Within SevenNet-l3i5 (machine-learned potential), trigonal Ge<sub>2</sub>Ga<sub>2</sub>Te<sub>5</sub> in P-3m1 (remark: doubtful: it includes the strain energy of another functional's geometry) is found to have an E<sub>form</sub> of -0.14 eV per atom.

MgZnO2 in P4/mmm (+3% biaxial strain in the (001) plane, other dimensions held) was studied in PET-OMat-S+D3(BJ) (machine-learned potential) (remark: without LO-TO splitting), where its highest-frequency Γ mode without LO–TO splitting equals 499 cm⁻¹.

Within DFT (PBE), hexagonal ScFeGe in P-62m (+1% biaxial strain in the (10-10) plane) (remark: doubtful) is found to have a net magnetic moment μ of 0.62 μB/atom.

Within MACE-MPA-0 (machine-learned potential), trigonal ordered In<sub>0.5</sub>Ga<sub>0.25</sub>Al<sub>0.25</sub>As in P3m1 is found to have an E<sub>form</sub> of -0.31 eV per atom.

Within MACE-MPA-0 (machine-learned potential), monoclinic Sc<sub>5</sub>AlN<sub>6</sub> in C2/m is found to have an E<sub>form</sub> of -1.78 eV per atom.

CrWMoC2 in R3m was studied in DFT (PBE), where its product of resistivity and electron mean free path along the c direction equals 16.62 10⁻¹⁶ Ω m².

Within DFT (PBEsol), monoclinic PdNi<sub>3</sub>GeSi<sub>3</sub> in Pm (+1% biaxial strain in the (100) plane) is found to have a density of electronic states g(E) within roughly 0.2 eV on either side of the Fermi level of 0.280 states/eV per atom, a ΔE vs. the undeformed cell of 2.173 meV atom⁻¹ and an average in-plane stress (tensile positive) of 2.607 GPa.

tetragonal Sr<sub>3</sub>Zr<sub>2</sub>O<sub>7</sub> in I4/mmm was studied in MACE-MPA-0+D3(BJ) (machine-learned potential), where its mean atomic volume equals 15.2 A^3/atom.